Simulation summary

The reaction Sr(TMEDA)* + 2 F* → Sr vacancy + SrF2(TMEDA)(g) (TMEDA = tetramethylethylenediamine) at a top Sr atom (originally bonded to 7 F) on SrF2(111) facet (1.29 nm² cell) was studied in rev-vdW-DF2//r2SCAN+rVV10 (remark: not checked against measurements), where its desorption energy (E_des) of the etch product equals 5.63 eV. The (C_{Si}–Ti_{Si}) defect complex in β-Si3N4 (P63/m) (net spin 1 μB at charge -1 and 0 μB at charge -2, in a metastable form at charge -1) was studied in HISS (remark: the spin is unsure; a lower electronic state was found; such values missed their lab check), where its vertical photoionisation energy for electron release from charge state -2 equals 4.22 eV and its vertical emission energy for recombination of a valence band hole with the defect in charge state -2 equals 2.41 eV. an orthorhombic (Pca2_1) HfO2(001) ferroelectric capacitor with Ti-terminated TiN(111) electrodes at zero bias (8 cation planes thick, rock-salt TiN strained to fit the film, abrupt single-domain model, polarization counted from cubic fluorite, with 1/2 F added for each outermost cation at its top interface, polarized away from the top interface, at the interface that the polarization points away from) was studied in r2SCAN+rVV10 (remark: not checked against measurements), where its areal number density of film O to electrode Ti contacts equals 21.7 per nm², its minimum d(O–Ti) across the interface (film O, electrode Ti) equals 2.01 Å, its average O(film)–Ti(electrode) contact distance equals 2.17 Å, its areal number density of film F to electrode Ti contacts equals 3.8 per nm², its minimum d(F–Ti) across the interface (film F, electrode Ti) equals 2.03 Å and its average F(film)–Ti(electrode) contact distance equals 2.08 Å. Within r2SCAN on HSE06 geometries, Os_{Ga} in InGaZnO4 (P2/m) (Ga and Zn ordered in rows, charge 0, spin 3/2, about Cs symmetry, nucleus: O with 2 Zn at 1.96 Å, 1 Ga at 2.00 Å and 1 Os at 2.22 Å, 2.22 Å from the atom with the most spin) is found to have a ¹⁷O NQCC of -1.24 MHz and a Voronoi spin population of the atom of 0.175 electrons. F incorporated interstitially just under the mixed Al–Co termination of CoAl(110) (the most weakly bound atom of an adsorbed layer of 4.4 F atoms/nm² (3 per cell), with the others left on the surface, most stable site up to 2.15 Å deep) was studied in rev-vdW-DF2 (remark: this method missed its lab check on pure metals), where its energy with respect to surface-adsorbed F equals 4.36 eV. In the lab, Mg (hcp, P63/mmc) shows a work function of 3.64 eV (photoelectric). Within r²SCAN, the (11-20) Mg surface (P63/mmc) (15.9 Å slab, relaxed in the 1×1 cell, cut between atomic planes 1.59 Å apart) is found to have a work function Φ of 3.49 eV. An O atom (bonded to 3 Al at 1.78 to 1.84 Å; 4.6 Å from the defect's centre; 3.6 Å into the amorphous Al2O3 from the other interface) at an O vacancy (charge +2; 5.4 Å into the amorphous Al2O3 from the interface) in a stack of amorphous Al2O3 on (-201) β-Ga2O3 was studied in r2SCAN ΔSCF on HSE06 geometries (remark: atoms' shifts narrowly missed their lab check; one small model of the interface; the glass has partly ordered; includes a wider rearrangement of the stack; atoms move off their sites; includes this model's interface dipole), where its O 1s core-level shift (CLS) relative to the mean line inside the defect-free β-Ga2O3 equals 1.30 eV. Within B2GP-PLYP-D3(BJ)//ωB97X-D3(BJ), the gas-phase ion-pair formation e⁻ + WO2(NEt2)2 → WO2(NEt2)⁻ + NEt2⁺ (rearranged) + e⁻ (remark: not checked against measurements) is found to have a thermodynamic energy threshold E_thr at 0 K of 7.47 eV. Within r2SCAN+rVV10 on r2SCAN geometries, an extra W atom in fluorosilicate glass (SiOF) with 7% F (charge +3, Fermi level at mid-gap, mean over cells' lowest sites) (remark: not checked against measurements; the glass is a bond-switching model) is found to have a solution energy referenced to bulk W of 9.83 eV and a solution energy relative to a free W atom of 1.48 eV. Within r2SCAN ΔSCF on r2SCAN+rVV10 geometries, a C atom (in C3H9Si; bonded to 3 H and Si; one of 3 alike) of reacted SiMe3F (split into C3H9Si (on O) and F (on Hf)) on OH-terminated m-HfO2(-111) (terminal OH: 2.3 nm⁻², bridging OH: 2.3 nm⁻²) (coverage 0.76 per nm²) (remark: not checked against measurements; other products may be lower) is found to have a core-level C 1s binding-energy shift (relative to C bonded to 3 H and Si in gaseous SiMe3F) of -0.33 eV, an initial-state part of the C 1s shift (relative to C bonded to 3 H and Si in gaseous SiMe3F) of 0.69 eV and a final-state (screening) part of the C 1s shift (relative to C bonded to 3 H and Si in gaseous SiMe3F) of -1.02 eV. SiH3(NMe2) adsorbed on GaAs(100)-(2×2), ending in As-S pairs (coverage 0.78 per nm², intact) was studied in ωB97M-V//r2SCAN+rVV10 (remark: not checked against measurements), where its E_ads (negative for stable adsorption) equals -0.59 eV. A recoiling In atom in InGaAs2 (CuAu-ordered zinc blende structure, bonded to 4 As, 144-atom cell at 0 K, kicked about 3° off [111], 2° from pointing at a bonded neighbour, on a line that passes 0.1 Å from the As atom 2.6 Å ahead, one trajectory after a recoil of 10.9 eV) was studied in r2SCAN molecular dynamics, where its potential energy relative to the perfect crystal at 75.88 fs equals 6.28 eV, its potential energy relative to the perfect crystal at 114.81 fs equals 8.52 eV, its potential energy relative to the perfect crystal at 167.12 fs equals 8.29 eV, its potential energy relative to the perfect crystal at 249.62 fs equals 8.86 eV, its potential energy relative to the perfect crystal at 377.12 fs equals 7.39 eV and its potential energy relative to the perfect crystal at 557.12 fs equals 7.63 eV. Rhodium diffusing by the vacancy mechanism in RuSi (Pm-3m) (on Si's site, paired with a vacancy of Si) was studied in r²SCAN, where its rhodium Bader net charge in the minimum-energy state equals -0.20 e, its magnetic moment of the rhodium atom in the minimum-energy configuration equals 0 Bohr magnetons, its relaxation volume Ω_rel of the lowest-energy state equals -2.7 Å³, its shortest Rh-Ru distance in the lowest-energy state equals 2.57 Å and its shortest Rh-Si distance in the lowest-energy state equals 2.86 Å. Within r2SCAN+rVV10, a shorted capacitor of polar (Pca21) HfO2 (111) between Ru(0001) electrodes (6 cation planes thick, hcp Ru strained to fit the film, abrupt single-domain model, polarization counted from cubic fluorite, with 1/2 O removed and 1/2 N added for each outermost cation at its top interface, polarized away from the top interface, at the interface that the polarization points away from) (remark: not checked against measurements) is found to have an areal number density of film Hf to electrode Ru contacts of 31.2 per nm², a minimum d(Hf–Ru) across the interface (film Hf, electrode Ru) of 2.79 Å and an average Hf(film)–Ru(electrode) contact distance of 3.31 Å. atomic Ir adsorbed on Ir(111) precovered with 23.3 B per nm² (1.03 nm² cell) was studied in r2SCAN+rVV10//rev-vdW-DF2 (remark: the same calculation in rev-vdW-DF2 missed its lab check on clean surfaces; the search may have missed a lower arrangement of the layer), where its formation energy referenced to solid Ir equals 0.18 eV and its ΔΔE_ads vs. clean surface (positive = weaker binding) equals -1.75 eV. Within GGA-PBEsol, a C adatom on Ru(10-10) (remark: the same calculation in r2SCAN+rVV10 missed its lab check on barriers) is found to have a hopping diffusion barrier E_hop along the lowest-barrier direction of 0.803 eV. Within PBE0-D3(BJ)//ωB97X-D3(BJ), the gas-phase ion-pair formation e⁻ + TiEt4 → TiEt3⁺ (rearranged) + C2H5⁻ + e⁻ (remark: not checked against measurements) is found to have a thermodynamic energy threshold E_thr at 0 K of 8.24 eV. Within r2SCAN + T-matrix and Boltzmann transport, Au on Zn's site in wurtzite ZnO (P63mc) (charge +1, Au relaxed off the site, no free-carrier scattering, 1e20 defects/cm³) (remark: this method missed its lab check on dopants that give free carriers; the defect's scattering is probably a little low; sensitive to a small gap between the defect's levels) is found to have an average phonon-defect relaxation rate 1/τ at 1.5 THz, force-constant change only of 2.2 ns⁻¹, an average phonon-defect relaxation rate 1/τ at 2 THz, force-constant change only of 9.8 ns⁻¹, an average phonon-defect relaxation rate 1/τ at 3 THz, force-constant change only of 45 ns⁻¹ and an average phonon-defect relaxation rate 1/τ at 4 THz, force-constant change only of 49 ns⁻¹. Sc on Ga's site next to Si on Ga's site in wurtzite GaN (P63mc) (charge +1, C1 symmetry, local vibrational mode: the 7th highest of 7, in a phonon gap) was studied in r²SCAN (remark: its lab check passed, but had no case like this), where its mode frequency (harmonic) equals 392 cm^-1 and its ω_harm (defect ²⁸Si → ³⁰Si) equals 387 cm^-1. Within harmonic transition-state theory on rev-vdW-DF2, surface decomposition of CH2C(O)CHC* to CH2CCHC* + O* on the Al termination of Ni2Al3(10-11) (remark: this method missed its lab check on barriers) is found to have a log10 kf(200 °C) in s⁻¹ of 0.0, a log10 kf(300 °C) in s⁻¹ of 2.4, a log10 kf(400 °C) in s⁻¹ of 4.1 and a log10 of the reverse reaction rate per site in s⁻¹ at unit coverages and 300 °C of -3.6. Bi_{Si} in diamond cubic Si (charge 0, spin 1/2, about Td symmetry, nucleus: Bi with 4 Si at 2.63 Å, part of the defect, 2.63 Å from the atom with the most spin) was studied in DD-PBE0 on HSE06 geometries (remark: the cell is far too small for this state; the isotropic part lacks core polarization), where its isotropic ²⁰⁹Bi hyperfine coupling a equals 3019 MHz and its b for ²⁰⁹Bi (A∥ = a + 2b) equals 0.00 MHz. Within ωB97M-V/SMD//B3LYP-D4, the aqueous cleavage of the Si-Ge bond of SiH(GeH3)F-GeH3 (a cluster model of SiGe) by OH⁻ (3 further explicit waters, etchant at 1 mol/L, associative path) (remark: this method missed its lab check; ωB97M-V's barriers for Ge and SiGe are far above those from measured etch rates) is found to have a Gibbs free energy of activation ΔG‡ at 25 °C for the greatest climb from the reactants or any previously reached minimum of 32.5 kJ mol⁻¹, a common logarithm of the transition-state theory (TST) rate per bond per second in 1 molar etchant at 25 °C of 7.1 and a log_10 of the per-bond second-order Eyring rate constant (M⁻¹ s⁻¹) at 25 °C in the dilute limit of 7.1. An O atom (neighbours Ga at 1.81 Å (which has 4 O), Ga at 1.96 Å (5 O), Ga at 1.98 Å (5 O)) in amorphous In-Ga oxide (In:Ga = 1:5) (defect-free, quenched sample 2, 1 eV broadening, energy scale calibrated to ZnO's measured peak) was studied in r2SCAN with half a core hole (remark: not checked against measurements; a learned potential made the glass), where its σ_peak (O K-edge absorption, 1st of 2 peaks) equals 0.96 Mb and its O K-edge XANES peak height (absolute cross section, 2nd of 2 peaks) equals 1.26 Mb. A C atom (bonded to 2 H, N and C; one of 2 alike) of intact adsorbed HNEt2 on bare Mo(110) slab (coverage 0.89 per nm²) was studied in r2SCAN ΔSCF on r2SCAN+rVV10 geometries (remark: not checked against measurements), where its core-level C 1s binding-energy shift (relative to C bonded to 2 H, N and C in gaseous HNEt2, after adding the adsorbate-free surface's work function) equals -0.56 eV, its initial-state part of the C 1s shift (relative to C bonded to 2 H, N and C in gaseous HNEt2, after adding the adsorbate-free surface's work function) equals 1.75 eV and its final-state (screening) part of the C 1s shift (relative to C bonded to 2 H, N and C in gaseous HNEt2, after adding the adsorbate-free surface's work function) equals -2.31 eV.